Calculated properties

PET-OMat-S (machine-learned potential) run on (10-10)-oriented trigonal MoRh₂Ti₃ surface (#164), d_slab = 3.8 Å finished: γ_surf = 2.32 J/m2
MACE-MPA-0 (machine-learned potential) run on (110)-oriented tetragonal MoNb₂Zr surface (#123), d_slab = 4.6 Å finished: γ_surf = 1.90 J/m2
WC run on (100)-oriented tetragonal BaScSi surface (#129), d_slab = 11.9 Å (remark: doubtful: it includes the strain energy of another functional's geometry) finished: γ_surf = 0.93 J/m2
WC run on (001)-oriented anticotunnite Li₂O surface, d_slab = 14.6 Å (remark: doubtful: it includes the strain energy of another functional's geometry) finished: γ_surf = 0.68 J/m2
HSEsol run on (001)-oriented tetragonal Ti₄Zr surface (#87), d_slab = 8.3 Å (remark: doubtful: it includes the strain energy of another functional's geometry) finished: γ_surf = 1.83 J/m2
PBEsol run on (110)-oriented B2 AlGd surface (#221), d_slab = 5.1 Å finished: γ_surf = 1.12 J/m2
MS1 run on (11-20)-oriented trigonal Be₂LiNaP₂ surface (#164), d_slab = 5.5 Å finished: γ_surf = 0.97 J/m2
LDA run on (110)-oriented tetragonal Pd₃Ti₄V surface (#123), d_slab = 4.1 Å (remark: doubtful: it includes the strain energy of another functional's geometry) finished: γ_surf = 2.26 J/m2
r2SCAN+D3(BJ) run on (001)-oriented orthorhombic CV₂ surface, d_slab = 7.5 Å finished: γ_surf = 3.91 J/m2
LDA run on (10-10)-oriented hexagonal Bi₂CoIn₆ surface (#189), d_slab = 13.8 Å (remark: doubtful: it includes the strain energy of another functional's geometry) finished: γ_surf = 0.47 J/m2
PBEsol run on (11-20)-oriented rhombohedral CoNiPtSi₃ surface (#160), d_slab = 5.6 Å (remark: doubtful: the cells may differ in a second way, such as a distortion that only some of them made, so their differences needn't come from the stated change) finished: γ_surf = 1.79 J/m2
PBEsol run on (100)-oriented orthorhombic InMg₅ surface (#38), d_slab = 8.1 Å finished: γ_surf = 0.75 J/m2
PBEsol run on (10-10)-oriented rhombohedral Pb₄S₂SeTe surface (#166), d_slab = 3.7 Å finished: γ_surf = 0.48 J/m2
PET-MAD-S 1.6 (machine-learned potential) run on BaSn2Te3 (Pmc21), (110) surface, 12.3 Å film finished: γ_surf = 0.34 J/m2
PBEsol run on (100)-oriented tetragonal CoSiZr surface (#129), d_slab = 9.3 Å finished: γ_surf = 2.53 J/m2
optB86b-vdW run on TiCoAl (Cmcm), (001) surface, 6.0 Å film (remark: doubtful: it includes the strain energy of another functional's geometry) finished: γ_surf = 2.23 J/m2